Simulation summary

tetragonal NaMn7Ir6As [P4/nmm]
functional: r2SCAN meta-GGA
net spin moment: 0.00 μB per atom

monoclinic Ca3AgSi3 [C2/m]
functional: r2SCAN meta-GGA
net spin moment: 0.00 μB per atom

Cu6Ge [R-3m]
functional: r2SCAN meta-GGA
net spin moment: 0.00 μB per atom

monoclinic Zr2Ni7 [C2/m]
functional: r2SCAN meta-GGA
net spin moment: 0.00 μB per atom

cubic calcium metasilicate perovskite [Pm-3m]
functional: GGA-PBEsol
net spin moment: 0.00 μB per atom

hexagonal Hf12HgTl2Pb4B6Bi3 [P-6m2]
functional: r2SCAN+rVV10
net spin moment: 0.00 μB per atom

Sr3As2O6 [R-3c]
functional: r2SCAN meta-GGA
net spin moment: 0.00 μB per atom

monoclinic Mg3BeB16 [Pm]
functional: r2SCAN+rVV10
net spin moment: 0.00 μB per atom

orthorhombic Pt11Ge6 [Imm2]
functional: r2SCAN meta-GGA
net spin moment: 0.00 μB per atom

Zn8TlAl7As8S8 [R3m]
functional: r2SCANh
net spin moment: 0.00 μB per atom

trigonal NaGa2Hf2N5 [P3m1]
functional: r2SCAN meta-GGA
net spin moment: 0.00 μB per atom

Mn3N [Cmcm]
functional: r2SCAN meta-GGA
net spin moment: 0.80 μB per atom

tetragonal manganese mononitride (MnN) [P4/mmm]
functional: r2SCAN meta-GGA
net spin moment: 0.06 μB per atom

TlYCl6 [P21/c]
functional: r2SCAN+rVV10
net spin moment: 0.00 μB per atom

KLa4Zn2GeAsO5 [P21/m]
functional: r2SCAN meta-GGA
net spin moment: 0.00 μB per atom

monoclinic YIrO5 [C2/c]
functional: r2SCAN meta-GGA
net spin moment: 0.00 μB per atom

orthorhombic Co6Pt2Si [Cmcm]
functional: r2SCAN meta-GGA
net spin moment: 1.26 μB per atom

hexagonal Ca7H12Cl2 [P-6]
functional: r2SCAN meta-GGA
net spin moment: 0.00 μB per atom

SrHf7N8 [Fm-3m]
functional: r2SCAN meta-GGA
net spin moment: 0.00 μB per atom

Ag13Te [P3]
functional: r2SCAN+rVV10
net spin moment: 0.00 μB per atom

monoclinic CaTa6O16 [Pm]
functional: r2SCAN meta-GGA
net spin moment: 0.00 μB per atom

triclinic KLiAgSbSeS3 [P1]
functional: r2SCAN+rVV10
net spin moment: 0.00 μB per atom

InAl11Sb12 [Pmn21]
functional: r2SCAN+rVV10
net spin moment: 0.00 μB per atom

trigonal MgSi4C4O [P-3m1]
functional: r2SCAN+rVV10
net spin moment: 0.00 μB per atom

rhombohedral ScGa15O24 [R3]
functional: HSE06 hybrid DFT
net spin moment: 0.00 μB per atom

PdV2O6 [C2/c]
functional: r2SCAN+U+rVV10
net spin moment: 0.00 μB per atom

V2Ni2Pt [C2/m]
functional: r2SCAN meta-GGA
net spin moment: 0.00 μB per atom

cubic Zr3SnO8 [Ia-3]
functional: GGA-PBEsol
net spin moment: 0.00 μB per atom

YCu16Zn7AlSi7Te32 [Cm]
functional: HSEsol
net spin moment: 0.00 μB per atom

Hf2MoAl3 [R-3m]
functional: r2SCAN meta-GGA
net spin moment: 0.00 μB per atom

triclinic Cu3Nb2O8 [P-1]
functional: r2SCAN meta-GGA
net spin moment: 0.00 μB per atom

Bi4PtTe3 [R-3m]
functional: r2SCAN+D4
net spin moment: 0.00 μB per atom